NiAs-type BaO in P63/mmc, -1% biaxial strain in the (10-10) plane
functional: r²SCAN
calculated E_gap: 2.88 eV
expt.: unstrained BaO (NaCl structure, Fm-3m): band gap = 3.98 eV (2 K, direct, at X)

Mg2Cd2S3Se in Cmm2
functional: GGA-PBEsol
calculated E_gap: 1.78 eV

Ca2RhO4 in I4/mmm
functional: HSE
calculated E_gap: 0.00 eV

Au-Ni-In compound AuNi2In2 in I4mm
functional: HSE
remark: doubtful: it relaxed to a cell whose proportions differ from the given one's by over 8%
calculated E_gap: 0.00 eV

manganese(II) perrhenate in P-3m1
functional: CAM-B3LYP
remark: not the ground state
calculated E_gap: 6.42 eV

Mg4SeSTe2 in Ama2
functional: GW (G0W0 from HSE06)
calculated E_gap: 3.43 eV

zircon-type hafnium silicate, (001) biaxial strain, ε = -0.5%
functional: GGA-PBEsol
calculated E_gap: 5.49 eV
expt.: unstrained HfSiO4 (amorphous): band gap = 6.0 eV

Co3Pd4Ni in Pmm2, +1% uniaxial strain along [010], other dimensions held
functional: HSE12s
calculated E_gap: 0.00 eV

AgWP2S6 in P2/c
functional: LDA
remark: doubtful: a missing or small moment may come from starting with too little spin, or none
calculated E_gap: 0.00 eV

erbium cobalt carbide (ErCoC) in P42/mmc, ε = +1.6% along [100], all other strain components zero
functional: GGA-PBEsol
calculated E_gap: 0.00 eV

Lu2SSe2 in Immm, uniaxial strain ε = +1% along [001]
functional: HSE
calculated E_gap: 1.80 eV

lithium calcium lead chloride (Li2CaPbCl6) in R3, ε = +3% along [0001], all other strain components zero
functional: PBE0
calculated E_gap: 6.08 eV

CdAl4As2P2S in Pm, (001) biaxial strain, ε = -1.5%
functional: HSE
calculated E_gap: 2.04 eV

Ti-Co-Ir-Al compound TiCoIrAl in P4222, lattice parameters set to TiCoNiAl values
functional: r²SCAN
calculated E_gap: 0.00 eV

InGa6P4Sb3 in Cm, uniaxial strain ε = +0.5% along [010]
functional: PBEsol+D3(BJ)
remark: doubtful: the gap is so narrow that the bands may be crossed or inverted
calculated E_gap: 0.08 eV

Ga2TeS in P-6m2, ordering with P3m1 symmetry, 0% of pairs unlike
functional: DD-RSH-CAM
remark: doubtful: a label or description may not fit the structure that was computed
calculated E_gap: 1.50 eV